Relaxed structures from a DFT study of Ga on Al's site near the interface of Al2O3 on GaN(0001)

They can include metastable forms and reference structures, such as a clean host or a free molecule. Learned potentials proposed many of the starting structures, and made any amorphous part.

A periodic cell (Al51Ga76H4N75O79, charge -1, net moment 1 μB), relaxed in HSE06:
285
Lattice="11.4785 0 0 -0.4415 11.47 0 -0.3313 -0.3754 23.6772" pbc="T T T"
N 0.795 10.098 0.036
N 8.737 2.461 0.112
N 2.525 4.014 0.075
N 10.956 4.795 0.125
N 7.864 5.507 0.073
N 6.536 0.181 0.235
N 0.334 1.697 0.191
N 4.744 6.275 0.166
N 6.956 8.567 0.152
N 3.902 9.375 0.186
N 1.683 7.072 0.254
N 10.052 7.844 0.292
N 9.154 10.896 0.28
Ga 5.157 1.493 0.676
Ga 2.156 2.203 0.703
Ga 7.35 3.733 0.685
Ga 2.543 10.639 0.746
Ga 10.473 3.016 0.772
Ga 4.311 4.476 0.751
Ga 1.228 5.252 0.806
Ga 9.592 6.019 0.814
Ga 6.544 6.77 0.78
Ga 3.478 7.584 0.823
Ga 0.347 8.37 0.84
Ga 5.663 9.841 0.833
Ga 10.965 11.347 0.8
Ga 8.298 0.735 0.856
Ga 8.683 9.091 0.885
N 5.183 1.452 2.663
N 2.111 2.211 2.671
N 10.5 2.982 2.721
N 7.394 3.737 2.677
N 4.306 4.5 2.711
N 1.227 5.273 2.744
N 6.528 6.798 2.733
N 2.539 10.633 2.708
N 10.952 11.384 2.74
N 8.286 0.7 2.78
N 9.613 6.026 2.757
N 3.436 7.573 2.757
N 0.354 8.341 2.772
N 8.721 9.099 2.806
N 5.646 9.865 2.766
Ga 3.431 0.946 3.346
Ga 5.637 3.224 3.337
Ga 6.505 0.196 3.373
Ga 0.352 1.707 3.362
Ga 8.726 2.493 3.376
Ga 2.548 3.985 3.364
Ga 10.942 4.757 3.392
Ga 7.839 5.508 3.364
Ga 4.76 6.282 3.363
Ga 1.672 7.053 3.399
Ga 10.058 7.814 3.397
Ga 6.955 8.579 3.41
Ga 3.867 9.367 3.378
Ga 0.795 10.123 3.406
Ga 9.178 10.892 3.402
N 6.517 0.188 5.321
N 3.423 0.942 5.305
N 0.346 1.699 5.319
N 8.738 2.476 5.33
N 5.642 3.231 5.297
N 2.539 3.99 5.321
N 10.942 4.755 5.344
N 7.847 5.523 5.315
N 4.758 6.296 5.316
N 1.663 7.049 5.345
N 10.061 7.814 5.345
N 3.865 9.363 5.328
N 0.783 10.113 5.349
N 9.183 10.887 5.349
N 6.965 8.594 5.351
Ga 4.313 4.505 5.931
Ga 11.389 -0.077 5.996
Ga 8.287 0.688 5.966
Ga 5.184 1.454 5.952
Ga 2.103 2.207 5.976
Ga 10.507 2.969 5.982
Ga 7.404 3.744 5.955
Ga 1.224 5.266 5.991
Ga 9.61 6.03 5.97
Ga 6.529 6.801 5.954
Ga 3.431 7.573 5.957
Ga 0.344 8.328 5.991
Ga 8.744 9.098 5.979
Ga 5.633 9.877 5.964
Ga 2.543 10.636 5.978
N 8.29 0.676 7.921
N 5.173 1.457 7.901
N 2.094 2.206 7.939
N 10.516 2.958 7.944
N 7.41 3.747 7.906
N 4.311 4.518 7.876
N 9.605 6.027 7.921
N 6.538 6.821 7.9
N 3.424 7.58 7.907
N 0.345 8.319 7.946
N 8.762 9.097 7.93
N 5.63 9.889 7.912
N 2.531 10.635 7.928
N -0.077 -0.089 7.953
N 1.215 5.266 7.963
Ga 8.735 2.46 8.54
Ga 5.631 3.24 8.507
Ga 2.567 3.984 8.544
Ga 4.766 6.306 8.492
Ga 6.975 8.623 8.518
Ga 3.861 9.37 8.541
Ga 6.509 0.21 8.558
Ga 3.42 0.937 8.584
Ga 0.346 1.676 8.63
Ga 10.903 4.753 8.581
Ga 7.841 5.535 8.559
Ga 1.674 7.061 8.578
Ga 10.064 7.794 8.587
Ga 0.788 10.09 8.614
Ga 9.192 10.886 8.58
N 5.628 3.261 10.436
N 4.78 6.327 10.417
N 6.484 0.257 10.509
N 3.397 0.931 10.542
N 8.738 2.463 10.479
N 2.599 3.982 10.508
N 7.811 5.54 10.525
N 10.067 7.759 10.544
N 6.987 8.675 10.452
N 3.851 9.382 10.484
N 9.215 10.893 10.53
N 0.342 1.64 10.63
N 10.873 4.75 10.559
N 1.696 7.034 10.566
N 0.8 10.023 10.582
Ga 7.389 3.726 11.049
Ga 1.221 5.221 11.004
Ga 10.473 2.935 11.141
Ga 4.374 4.564 11.072
Ga 6.51 6.879 11.069
Ga 3.488 7.593 11.085
Ga 8.772 9.116 11.09
Ga 5.628 9.931 11.061
Ga 8.279 0.681 11.168
Ga 5.141 1.53 11.17
Ga 2.118 2.22 11.198
Ga 2.536 10.619 11.206
Ga 9.532 6.026 11.273
Ga 0.337 8.241 11.253
Ga -0.511 11.276 11.295
H 8.316 0.648 12.709
O 1.094 5.031 12.839
O 6.584 7.398 12.835
O 4.783 1.949 12.947
O 7.311 3.374 12.875
O 4.766 4.786 12.923
O 3.886 7.518 12.888
O 9.075 8.97 12.924
O 5.33 10.003 12.88
O 1.837 2.46 13.041
O 10.393 3.006 13.086
O 9.027 6.144 13.141
O -0.247 10.709 13.096
O 2.555 10.839 13.096
O 0.222 7.857 13.171
Al 5.599 3.315 13.743
Al 8.141 7.682 13.66
Al 0.512 3.587 13.784
Al 5.296 8.392 13.803
Al 8.721 2.909 13.882
Al 4.031 6.082 13.914
Al 0.832 6.379 13.937
Al 4.162 10.897 13.94
Al 10.571 9.207 14.064
Al 1.129 11.138 14.303
Al 2.85 2.4 14.514
O 8.654 1.339 14.752
O -0.294 5.24 14.829
O 2.428 6.206 14.754
Al 9.332 5.746 14.915
O 6.968 8.629 14.852
O 5.533 0.473 15.007
O 4.119 3.594 14.999
O 4.253 9.427 14.976
O 5.082 6.872 15.06
O 9.639 7.633 15.107
O 3.047 0.75 15.218
O 0.421 0.787 15.169
O 6.649 2.981 15.224
O 8.962 4.03 15.175
O 0.71 9.632 15.236
O 9.445 10.255 15.213
Al 10.148 0.51 15.359
O 1.36 3.145 15.351
Al 7.021 1.179 15.583
O 7.521 5.95 15.67
Al 7.967 9.644 15.934
Al 6.5 7.332 16.122
Al 7.456 4.226 16.289
Al 4.5 0.844 16.493
Al 2.42 6.496 16.5
O 7.257 11.097 16.546
Al 0.63 1.979 16.625
Al -0.163 5.074 16.628
Al 4.34 3.96 16.725
Al 4.068 9.163 16.662
O 10.333 1.449 16.828
O 2.585 8.22 16.84
O 0.745 6.506 16.889
Al 0.971 9.095 16.886
O 9.727 5.831 16.953
Al 9.614 7.615 17.021
O 7.968 8.286 17.08
O 6.149 1.437 17.197
O 3.813 2.365 17.279
O 5.326 8.063 17.349
O 5.914 4.516 17.369
O 3.224 5.217 17.404
O 10.763 8.906 17.433
O -0.008 3.561 17.497
O 3.975 10.758 17.457
O 8.511 3.818 17.761
Al 9.568 2.461 18.016
Al 7.15 0.368 18.065
O 1.505 1.397 18.113
O 1.546 9.857 18.468
O 8.5 1.185 18.743
Al 9.058 5.361 18.684
Al 3.294 2.326 18.965
O 9.697 7.225 18.989
Al 5.061 7.691 19.064
Al 10.269 9.31 19.115
Al 1.528 -0.017 19.2
Al 5.875 4.646 19.201
O 5.903 10.809 19.244
O 2.129 3.685 19.335
O -0.634 11.025 19.305
Al 0.307 3.477 19.376
O 10.709 4.969 19.428
Al 2.918 5.329 19.366
O 4.633 6.025 19.406
O 1.666 6.654 19.45
O 3.735 8.825 19.415
O 8.679 10.124 19.361
Al 4.085 10.662 19.354
O 10.568 2.198 19.488
O 3.386 0.608 19.592
Al 1.933 8.455 19.648
Al 9.861 0.508 19.676
O 4.795 3.271 19.658
O 7.523 5.224 19.661
Al -0.204 6.671 19.807
O 6.475 8.123 19.944
Al 7.107 9.706 19.872
O 0.105 8.504 20.077
O 1.577 -0.272 21.13
O 6.731 2.107 21.344
O 0.543 3.633 21.299
O 3.025 5.151 21.293
O 3.969 10.63 21.316
O 9.318 0.631 21.405
O 3.398 2.292 21.543
O 5.745 4.767 21.5
O 10.774 6.317 21.548
O 2.032 8.663 21.465
Al 5.23 2.944 21.553
O 9.018 3.802 21.559
O 7.23 9.786 21.638
Al 3.158 0.464 21.676
Ga 7.613 5.13 21.705
O 8.033 7.003 21.717
O 4.817 7.653 21.742
O 10.036 9.282 21.741
Al 0.475 9.608 21.769
Al 8.344 2.125 21.903
Al 2.235 3.652 21.866
Al 10.623 4.519 21.924
Al 6.619 8.097 21.895
Al 4.454 5.91 21.983
Al 3.654 9.016 22.011
Al 9.646 7.546 22.145
Al 8.763 10.484 22.141
H -0.02 1.3 22.849
H 6.244 -0.228 22.893
H 1.347 6.723 22.913
N 3.091 0.52 23.646
N 5.258 2.873 23.647

A periodic cell (Al103Ga151H8N150O158, charge +1, net moment 1 μB), relaxed in HSE06:
570
Lattice="11.037 11.47 0 -11.92 11.47 0 -0.3313 -0.3754 23.6772" pbc="T T T"
N -3.622 5.498 0.042
N 0.785 10.088 0.041
N 0.356 21.573 0.044
N 2.529 4.015 0.069
N -0.527 4.785 0.128
N -3.188 13.935 0.119
N 8.295 13.929 0.118
N 2.078 15.474 0.077
N -0.972 16.267 0.129
N 0.334 1.696 0.197
N 4.737 6.28 0.212
N -4.525 8.558 0.152
N 6.957 8.568 0.175
N -7.581 9.37 0.182
N 3.898 9.368 0.193
N -5.386 11.648 0.239
N 6.093 11.651 0.236
N -0.117 13.165 0.199
N 4.3 17.738 0.164
N 1.671 7.068 0.261
N -1.445 7.834 0.296
N -2.33 10.891 0.28
N 9.156 10.895 0.286
N 1.238 18.538 0.257
N -1.865 19.317 0.306
N -4.073 16.99 0.454
Ga -8.93 10.638 0.747
Ga 2.534 10.632 0.746
Ga -6.772 12.952 0.68
Ga 4.708 12.96 0.675
Ga -9.765 13.676 0.701
Ga 1.711 13.665 0.705
Ga -4.598 15.134 0.73
Ga 6.906 15.211 0.676
Ga 3.867 15.943 0.748
Ga -1.008 3.014 0.777
Ga 4.302 4.471 0.77
Ga 1.22 5.245 0.802
Ga -1.908 6.004 0.805
Ga -4.928 6.752 0.77
Ga 3.451 7.59 0.84
Ga 0.327 8.361 0.84
Ga -5.817 9.829 0.828
Ga 5.652 9.853 0.84
Ga -0.52 11.338 0.8
Ga -1.448 14.483 0.786
Ga 0.795 16.715 0.807
Ga 3.041 19.048 0.819
Ga -0.082 19.85 0.847
Ga -0.954 22.82 0.807
Ga 6.476 6.835 0.874
Ga -2.804 9.085 0.887
Ga 8.686 9.101 0.902
Ga -3.622 12.191 0.859
Ga 7.854 12.207 0.856
Ga -2.25 17.517 0.883
N 2.111 2.21 2.672
N -0.981 2.978 2.725
N 4.302 4.498 2.728
N 1.224 5.269 2.744
N -4.953 6.792 2.729
N -8.938 10.631 2.709
N 2.533 10.628 2.71
N -0.532 11.38 2.741
N 10.952 11.382 2.745
N -6.738 12.921 2.669
N 4.736 12.919 2.664
N 1.665 13.677 2.675
N -1.423 14.452 2.732
N -4.529 15.201 2.709
N 6.948 15.204 2.674
N 3.86 15.966 2.71
N 0.784 16.738 2.746
N -1.872 6.02 2.753
N 6.512 6.811 2.801
N 3.425 7.573 2.771
N 0.344 8.337 2.773
N -2.763 9.097 2.808
N 8.721 9.099 2.819
N -5.835 9.861 2.763
N 5.641 9.866 2.772
N -3.635 12.169 2.783
N 7.842 12.167 2.78
N -2.293 17.5 2.807
N 2.993 19.039 2.755
N -0.087 19.811 2.776
Ga -8.492 12.413 3.347
Ga 2.985 12.411 3.346
Ga 5.193 14.692 3.333
Ga 0.351 1.707 3.362
Ga 2.539 3.982 3.369
Ga -0.542 4.756 3.389
Ga -3.644 5.504 3.361
Ga 4.737 6.28 3.393
Ga 1.659 7.05 3.403
Ga -1.429 7.807 3.394
Ga -4.528 8.572 3.408
Ga 6.953 8.599 3.44
Ga -7.612 9.362 3.375
Ga 3.86 9.368 3.384
Ga 0.789 10.117 3.407
Ga -2.303 10.885 3.406
Ga 9.178 10.897 3.407
Ga -5.416 11.658 3.373
Ga 6.06 11.669 3.375
Ga -0.09 13.168 3.365
Ga -3.189 13.952 3.394
Ga 8.28 13.963 3.372
Ga -6.296 14.688 3.356
Ga 2.108 15.449 3.364
Ga -0.966 16.217 3.417
Ga -4.082 16.981 3.388
Ga 4.319 17.747 3.359
Ga 1.233 18.52 3.4
Ga -1.855 19.299 3.422
Ga 0.356 21.594 3.408
N 0.345 1.697 5.316
N 2.536 3.987 5.324
N -0.54 4.753 5.339
N -3.635 5.519 5.312
N 4.75 6.294 5.334
N 1.657 7.046 5.347
N -1.422 7.81 5.342
N -4.517 8.59 5.349
N -7.614 9.358 5.324
N 3.862 9.361 5.331
N 0.779 10.108 5.348
N 9.182 10.886 5.349
N -5.405 11.654 5.32
N 6.073 11.658 5.32
N -8.498 12.409 5.304
N 2.978 12.409 5.303
N -0.098 13.163 5.32
N -3.182 13.941 5.342
N 8.294 13.945 5.324
N -6.281 14.697 5.307
N 5.198 14.697 5.292
N 2.096 15.454 5.321
N -4.074 16.99 5.329
N 4.315 17.761 5.311
N 1.221 18.513 5.344
N 0.342 21.579 5.347
N 6.965 8.598 5.369
N -2.299 10.883 5.351
N -0.977 16.219 5.359
N -1.859 19.286 5.359
Ga 4.308 4.501 5.939
Ga 3.872 15.971 5.928
Ga -0.089 -0.08 5.992
Ga 2.1 2.204 5.975
Ga -0.975 2.968 5.976
Ga 1.218 5.264 5.991
Ga -1.873 6.026 5.967
Ga -4.952 6.796 5.953
Ga 6.525 6.802 5.962
Ga -8.046 7.568 5.953
Ga 3.422 7.574 5.964
Ga 0.337 8.324 5.992
Ga -2.739 9.092 5.979
Ga 8.745 9.102 5.99
Ga -5.847 9.871 5.964
Ga 5.627 9.879 5.97
Ga -8.935 10.63 5.975
Ga 2.538 10.634 5.98
Ga -0.534 11.386 5.999
Ga -3.637 12.148 5.973
Ga 7.844 12.158 5.963
Ga -6.736 12.916 5.955
Ga 4.739 12.923 5.951
Ga 1.66 13.672 5.977
Ga -1.41 14.43 5.992
Ga -4.518 15.21 5.965
Ga 6.96 15.211 5.953
Ga 0.787 16.732 5.997
Ga -2.309 17.498 5.978
Ga -0.093 19.796 5.995
N 2.093 2.202 7.933
N -0.965 2.957 7.933
N -4.07 3.741 7.9
N 4.311 4.514 7.878
N -1.875 6.022 7.916
N -4.941 6.814 7.897
N 6.538 6.818 7.901
N -8.052 7.572 7.9
N 3.421 7.579 7.908
N 0.343 8.314 7.944
N -2.719 9.091 7.927
N 8.763 9.095 7.933
N -5.85 9.884 7.911
N 5.628 9.886 7.91
N -8.948 10.625 7.92
N 2.527 10.632 7.925
N -11.997 11.375 7.942
N -3.635 12.137 7.924
N 7.852 12.145 7.912
N -6.747 12.92 7.898
N 4.729 12.922 7.896
N 1.651 13.668 7.935
N -1.402 14.42 7.947
N -4.512 15.211 7.91
N 3.869 15.98 7.87
N -2.315 17.492 7.923
N -0.095 19.783 7.943
N 1.212 5.263 7.959
N -0.521 11.374 7.953
N 0.775 16.73 7.963
Ga -2.744 2.458 8.539
Ga 2.566 3.983 8.537
Ga -6.712 6.297 8.49
Ga 4.765 6.306 8.491
Ga -4.505 8.616 8.519
Ga 6.974 8.622 8.519
Ga -7.617 9.36 8.539
Ga 3.859 9.371 8.542
Ga 6.072 11.677 8.55
Ga -3.185 13.921 8.538
Ga -6.293 14.702 8.508
Ga 5.191 14.704 8.506
Ga 2.129 15.445 8.542
Ga 0.339 1.671 8.614
Ga -0.578 4.75 8.578
Ga -3.638 5.527 8.559
Ga 1.672 7.057 8.579
Ga -1.418 7.788 8.585
Ga -10.692 10.086 8.609
Ga 0.786 10.084 8.617
Ga -2.288 10.878 8.585
Ga 9.192 10.886 8.578
Ga -5.417 11.673 8.569
Ga -8.501 12.398 8.572
Ga 2.978 12.403 8.587
Ga -0.092 13.135 8.635
Ga -1.017 16.218 8.579
Ga -4.082 17.003 8.559
Ga 1.236 18.527 8.573
Ga -1.855 19.262 8.585
N -6.697 6.312 10.412
N 4.781 6.328 10.411
N 6.989 8.673 10.448
N -6.299 14.721 10.435
N 5.189 14.721 10.433
N -2.738 2.462 10.474
N 2.6 3.98 10.495
N -3.665 5.531 10.52
N -1.412 7.752 10.536
N -4.495 8.667 10.451
N -7.628 9.367 10.477
N 3.853 9.386 10.478
N -2.266 10.885 10.533
N 9.218 10.892 10.522
N -5.45 11.724 10.525
N 6.057 11.723 10.49
N -8.528 12.388 10.523
N 2.957 12.397 10.542
N -3.18 13.926 10.469
N 2.158 15.441 10.499
N -4.112 17.007 10.519
N -1.852 19.227 10.536
N 0.331 1.637 10.6
N -0.603 4.746 10.552
N 1.7 7.028 10.562
N -10.681 10.02 10.571
N 0.802 10.016 10.581
N -0.094 13.1 10.632
N -1.046 16.215 10.55
N 1.256 18.5 10.553
Ga 1.222 5.215 11.003
Ga -4.531 15.189 11.029
Ga 0.784 16.686 10.988
Ga 2.109 2.208 11.149
Ga -1.005 2.933 11.14
Ga -4.089 3.718 11.056
Ga 4.375 4.566 11.062
Ga -4.967 6.866 11.065
Ga 6.509 6.879 11.074
Ga -7.988 7.579 11.084
Ga 3.491 7.599 11.078
Ga -2.709 9.105 11.094
Ga 8.775 9.118 11.085
Ga -5.855 9.918 11.069
Ga 5.633 9.934 11.055
Ga -1.444 14.397 11.131
Ga 3.933 16.02 11.069
Ga 0.336 8.232 11.249
Ga -8.944 10.604 11.194
Ga 2.536 10.615 11.214
Ga -3.644 12.147 11.168
Ga 7.843 12.15 11.168
Ga -6.804 12.999 11.175
Ga 4.715 12.981 11.156
Ga 1.682 13.683 11.21
Ga -0.102 19.708 11.242
Ga -1.944 6.021 11.272
Ga -11.989 11.277 11.287
Ga -0.512 11.262 11.305
Ga -2.388 17.495 11.26
H -3.597 12.126 12.708
H 7.892 12.118 12.709
O 1.103 5.004 12.834
O -4.893 7.365 12.833
O 6.59 7.42 12.833
O -4.615 14.814 12.844
O 0.681 16.505 12.818
O -7.594 7.476 12.885
O 3.905 7.552 12.876
O -2.407 8.943 12.92
O -6.164 9.965 12.883
O 5.34 10.048 12.867
O 4.402 13.326 12.948
O -7.243 13.481 12.95
O 6.877 14.828 12.879
O 4.31 16.202 12.923
O -7.116 16.288 12.901
O -2.83 20.457 12.916
O 1.825 2.401 12.98
O -1.067 2.998 13.084
O -2.434 6.125 13.137
O 0.222 7.825 13.148
O -0.246 10.679 13.1
O -8.92 10.816 13.074
O 2.553 10.836 13.099
O 1.407 13.943 13.055
O -1.521 14.468 13.062
O -2.887 17.628 13.117
O -0.682 22.201 13.089
O -0.2 19.334 13.152
Al -3.766 19.168 13.649
Al -3.338 7.656 13.664
Al 5.159 14.734 13.746
Al -6.308 14.801 13.721
Al 0.558 3.542 13.768
Al -6.184 8.353 13.803
Al 5.307 8.444 13.797
Al 0.067 15.071 13.768
Al -2.741 2.908 13.884
Al 4.072 6.115 13.888
Al 0.854 6.363 13.925
Al 4.175 10.973 13.927
Al -3.199 14.348 13.855
Al 3.59 17.511 13.915
Al 0.417 17.855 13.913
Al -7.335 10.845 13.956
Al -0.91 9.171 14.07
Al -1.336 20.694 14.058
Al 1.134 11.072 14.321
Al -10.339 11.15 14.292
Al -8.962 13.814 14.363
Al 2.364 13.857 14.564
O 2.464 6.2 14.719
O -3.239 12.789 14.743
O -4.522 8.607 14.847
O 6.992 8.648 14.844
O 8.228 12.815 14.77
O -0.719 16.699 14.778
O 1.991 17.661 14.763
O -0.259 5.26 14.859
Al -2.115 5.738 14.914
O -7.777 15.056 14.945
Al -2.566 17.216 14.881
O -7.236 9.383 14.984
O 4.282 9.479 14.962
O -6.368 11.921 14.967
O 5.113 11.96 15.044
O 3.666 15.028 15.009
O -6.39 6.832 15.056
O 5.087 6.906 15.066
O -1.856 7.622 15.106
O -2.951 15.501 15.118
O -2.252 19.111 15.081
O 0.454 0.785 15.205
O -2.509 4.034 15.174
O 0.697 9.549 15.234
O -2.041 10.225 15.202
O 9.476 10.281 15.226
O -8.829 12.184 15.166
O 0.002 12.212 15.182
O 2.623 12.206 15.23
O -5.24 14.416 15.172
O 6.208 14.455 15.237
O 0.288 21.108 15.219
O 1.457 3.113 15.284
Al -1.757 11.941 15.354
Al 9.739 12.013 15.381
O 0.87 14.612 15.371
Al -4.882 12.622 15.558
Al 6.601 12.659 15.608
O -4.385 17.423 15.649
O -3.933 5.955 15.691
Al -3.526 9.633 15.92
Al 7.996 9.656 15.928
Al -4.988 7.317 16.126
Al 6.527 7.349 16.108
Al -4.457 15.68 16.214
Al -4.014 4.234 16.284
Al 2.495 6.537 16.45
O -4.224 11.087 16.535
Al -7.404 12.301 16.464
Al 4.078 12.317 16.516
Al 1.981 17.941 16.514
Al 0.693 2.058 16.608
Al 4.122 9.198 16.647
O 7.274 11.094 16.562
Al 0.179 13.395 16.641
Al -0.567 16.464 16.565
Al -0.093 5.195 16.652
Al -7.421 9.139 16.672
Al -7.651 15.416 16.653
Al 3.916 15.415 16.734
O -1.105 1.575 16.804
O 0.78 6.713 16.79
O 2.681 8.229 16.833
O -1.583 12.855 16.841
O -8.917 8.205 16.857
Al 0.952 8.898 16.868
O -2.155 17.275 16.871
O 0.321 17.877 16.921
Al 0.553 20.612 16.875
O -1.709 5.853 16.986
Al -1.907 7.626 17.023
Al -2.27 19.072 16.985
O -3.544 8.289 17.088
O -3.911 19.755 17.061
O -5.77 12.896 17.169
O 5.733 12.916 17.23
O -6.05 15.963 17.235
O -8.106 13.824 17.257
O 3.38 13.828 17.303
O 3.184 5.207 17.378
O -6.173 8.033 17.354
O 5.38 8.095 17.355
O -0.755 8.896 17.446
O -7.509 10.749 17.445
O 5.485 15.985 17.381
O 2.804 16.672 17.421
O -1.124 20.362 17.417
O 0.18 3.683 17.484
O 4.014 10.766 17.488
O -0.495 14.98 17.504
O -3.404 15.261 17.694
O -2.961 3.842 17.769
Al -1.966 2.452 18.024
Al -2.342 13.908 17.997
Al -4.774 11.83 18.052
Al 6.705 11.807 18.079
O 1.069 12.842 18.126
O -10.389 12.92 18.144
O 1.532 9.784 18.455
O -9.929 9.879 18.473
Al -2.81 16.814 18.543
Al -2.416 5.37 18.71
O 8.068 12.626 18.744
O -3.43 12.652 18.74
Al -8.652 13.785 18.932
O -2.224 18.631 18.927
O -1.809 7.221 19.036
Al 2.844 13.776 18.984
Al -6.099 16.098 19
Al -6.422 7.676 19.073
Al 5.085 7.693 19.055
Al -1.214 9.305 19.125
Al -1.612 20.821 19.074
O -5.579 10.8 19.236
Al 1.092 11.398 19.181
Al -10.373 11.477 19.207
Al 5.443 16.106 19.207
Al -7.395 10.654 19.347
O 5.933 10.765 19.271
O -0.637 11.015 19.322
O 1.673 15.138 19.35
O -1.062 22.533 19.276
Al 0.328 3.5 19.352
O 2.164 3.691 19.395
Al 2.928 5.336 19.374
O -6.84 6.01 19.436
O 4.652 6.012 19.351
O 1.652 6.637 19.444
O -7.75 8.816 19.418
O -2.804 10.126 19.384
O 8.713 10.104 19.385
Al 4.106 10.645 19.377
Al -0.148 14.923 19.382
O -1.238 16.406 19.433
O -4.445 16.714 19.439
Al 2.479 16.781 19.372
O -0.918 2.238 19.461
O -0.77 4.972 19.45
O 3.755 8.806 19.453
O -1.377 13.659 19.506
O 1.222 18.11 19.466
O -8.524 12.083 19.598
O 2.949 12.051 19.605
O -7.101 14.771 19.649
Al 1.482 19.917 19.641
O -3.947 5.197 19.714
Al 1.937 8.44 19.657
Al -2.072 11.964 19.677
Al 9.437 12 19.689
O 4.353 14.745 19.683
Al -0.223 6.675 19.846
Al -0.654 18.124 19.773
O -5.001 8.107 19.945
Al -4.38 9.695 19.871
Al 7.142 9.656 19.877
O 6.507 8.068 19.972
O 0.099 8.495 20.103
O -0.355 19.968 20.051
O -10.346 11.206 21.134
O 1.142 11.159 21.13
O 0.541 3.637 21.304
O 3.084 5.152 21.308
O -7.513 10.623 21.317
O 3.98 10.619 21.337
O -5.187 13.597 21.33
O 0.08 15.098 21.315
Ga -4.295 16.607 21.273
O 2.595 16.597 21.302
O -2.62 12.102 21.416
O 8.888 12.109 21.413
O 6.287 13.564 21.35
O 2.033 8.63 21.478
O -9.462 8.662 21.46
O 2.947 13.746 21.544
Al -6.683 14.433 21.537
O 5.358 16.242 21.536
O -1.161 17.788 21.531
O -2.518 3.855 21.59
O -0.714 6.313 21.575
O 7.27 9.73 21.648
O -4.257 9.764 21.641
O -8.49 13.767 21.553
Al 4.791 14.413 21.558
O -2.966 15.336 21.589
O -6.084 16.266 21.621
Al -3.883 5.13 21.655
O -3.477 6.922 21.732
O -6.667 7.645 21.743
Al -8.752 11.936 21.675
Al 2.711 11.916 21.671
Al 2.245 3.655 21.844
O 4.829 7.64 21.767
O -1.465 9.258 21.753
Al 0.467 9.58 21.768
O -3.909 18.351 21.802
O -1.876 20.729 21.767
Al 0.036 21.08 21.777
Al -0.873 4.513 21.922
Al -4.863 8.072 21.892
Al 6.616 8.067 21.922
Al -3.591 13.588 21.913
Al 7.896 13.611 21.914
Al 1.786 15.107 21.862
Al -1.305 16.007 21.924
Al 4.485 5.909 22.04
Al -7.831 9.007 22.003
Al 3.652 9.003 22.012
Al 4.027 17.364 21.976
Al -1.87 7.524 22.15
Al -2.726 10.472 22.137
Al 8.779 10.481 22.144
Al -2.275 18.998 22.162
H -0.02 1.301 22.856
H 1.34 6.727 22.92
H -5.681 11.234 22.898
H 5.792 11.245 22.894
H -0.471 12.77 22.857
H 0.907 18.191 22.916
N -8.831 11.991 23.65
N 2.641 11.983 23.652
N -6.665 14.341 23.665
N 4.81 14.337 23.651
